Simulation summary

| Compound | System | Theory | Remark | Quadrupole coupling eQVzz/h of ²⁷Al [MHz] |
|---|---|---|---|---|
| α-Al2O3 | La at the Al position, charge +2, spin 1, about C1 symmetry, nucleus: Al with 6 O at 1.84 to 1.98 Å, 1.88 Å from the atom with the most spin | DD-PBE0 on HSE06 geometries | the sign means little, as η is near 1 | 1.36 |
| wurtzite AlN | Si at the N position, charge 0, spin 1/2, about C1 symmetry, nucleus: Al with 4 N at 1.87 to 1.90 Å, 4.84 Å from the atom with the most spin, mean of 2 alike | PBEsol on HSE06 geometries | the sign means little, as η is near 1 | 2.05 |